Crystal	Symmetry	Case	experimental value	Functional	Remark	Result
YGaN2	R3m	on the lattice of ScGaN2	-	r2SCAN	-	lowest q = 0 optical phonon frequency ν_opt (minus sign if imaginary) -66.53 1/cm
InGa2B2As5	R3m	-	-	PET-MAD-S 1.6 (machine-learned potential)	-	volume 20 A^3/atom
B5P2AsBi2	C2	at 20 GPa	-	PBEsol	without LO-TO splitting	ω_max(Γ) 880 1/cm
CuSiAsSe	R3m	-	-	SevenNet-0 (machine-learned potential)	-	G_VRH 14.52 GPa; VRH-averaged elastic modulus E 40.49 GPa; c11 87.72 GPa; c12 55.25 GPa; c13 47.89 GPa; c33 94.96 GPa
Zr2As	P-62m	-	-	PET-MAD-S 1.6 (machine-learned potential)	without LO-TO splitting	ω_max(Γ) 264 1/cm
SrCaNCl	P-3m1	-	-	PET-OMat-S (machine-learned potential)	-	c44 29.69 GPa; Poisson's ratio ν_H in the Hill approximation 0.215; longitudinal sound velocity v_l (polycrystalline) 5.295 km s⁻¹; polycrystalline transverse sound velocity 3.192 km s⁻¹; Debye temperature (elastic) 378.3 K
hexagonal GeO2	-	+6.75% shear, axes [1-100] and [11-20]	unstrained GeO2 (hexagonal, quartz type, P3121): band gap = 6.6 eV	PBEsol+D3	-	computed minimum direct energy gap 3.509 eV
FrCsPb2F6	Fm-3m	-2.4% biaxial strain in the (111) plane, other dimensions held	-	B3LYP	-	computed band-gap energy 4.3 eV
AuCd2AlSe4	I-42m	-	-	r2SCAN+D3(BJ)	-	computed minimum direct energy gap 0.729 eV
La2PTe	R-3m	-	-	HSE06	-	Debye temperature (elastic) 270.8 K
TiAgB	Cmcm	-	-	PBEsol	-	Debye temperature (elastic) 553.9 K
MgHg3ZnTe5	R3m	uniaxially strained by -2.4% along [11-20]	-	MACE-MPA-0 (machine-learned potential)	without LO-TO splitting	ω_max(Γ) 247 1/cm
MoSiGe	P3212	-0.75% biaxial strain in the (0001) plane	-	PBEsol	without LO-TO splitting	ω_max(Γ) 354 1/cm
Sc3AlO	Cmmm	-	-	MACE-MPA-0 (machine-learned potential)	-	formation energy from the elements -1.5 eV atom⁻¹
8H-SiC	-	at 6 GPa	SiC (8H, P63mc) at ambient pressure: band gap = 2.86 eV (indirect, exciton gap)	r2SCAN	-	computed band-gap energy 2.1 eV
Bi2TaNbO8	P2	-	-	r2SCAN	-	lowest q = 0 optical phonon frequency ν_opt (minus sign if imaginary) 55.19 1/cm; average ε_∞ 6.013; n_∞ (orientational average) 2.452
ScInZn2Rh2O8	C2/m	-	-	HSEsol	-	longitudinal sound velocity v_l (polycrystalline) 6.504 km s⁻¹; polycrystalline transverse sound velocity 3.171 km s⁻¹; Debye temperature (elastic) 473.5 K
W4Mo	P-1	-	-	r2SCAN	-	volume 16 A^3/atom
TiWC2	R3m	-	-	SevenNet-0 (machine-learned potential)	without LO-TO splitting	ω_max(Γ) 690 1/cm
V2AlC	R-3m	-	-	PET-OMat-S (machine-learned potential)	-	volume 12 A^3/atom
HfNi6Al	P4/mmm	-	-	PBEsol	without LO-TO splitting	ω_max(Γ) 338 1/cm
Sn2S3Te	P-3m1	-	-	rVV10	-	lowest q = 0 optical phonon frequency ν_opt (minus sign if imaginary) 54.33 1/cm
BaAgSi	P63/mmc	-	-	r2SCAN+SOC	-	formation energy from the elements -0.3 eV atom⁻¹
Sc2InAlN4	P3m1	-	-	HSE06	-	computed band-gap energy 2.8 eV
MgZnCuInS4	I-4	+4.5% shear, axes [001] and [110]	-	PBEsol	-	lowest q = 0 optical phonon frequency ν_opt (minus sign if imaginary) 82.85 1/cm
hcp Zn	P63/mmc	started as Cmcm	density = 7.14 g/cm³ (distorted hcp, 298 K), a = 2.66, c = 4.96 Å (hcp)	r2SCAN	-	ρ 7.562 g/cc; average nearest-neighbour interatomic distance 2.619 Å; lattice parameter along the a axis 2.619 Å; lattice constant c 4.834 Å; minimum distance from Zn to any other atom 2.619 Å
Si2GeSn	P3m1	at 1 GPa	-	optB88-vdW	-	near-Fermi-level density of states (DOS, window half-width ≈ 0.2 eV) 0.123 states/eV per atom
MgAl2Se3S	Cm	-	-	PBEsol	-	electron effective mass 0.24 m_e
KVBrCl5	Imm2	-	-	PBEsol	-	volume 28 A^3/atom
TiSnO4	I-4m2	-	-	r2SCANh+SOC	-	computed minimum direct energy gap 4.005 eV
Cd3Au2Zn	P4/mmm	-	-	PET-OMAD-S (machine-learned potential)	-	formation energy from the elements -0.1 eV atom⁻¹
Cr5Al	P4/mmm	-	-	HSE06	doubtful: it includes the strain energy of another functional's geometry	formation energy from the elements 0.0 eV atom⁻¹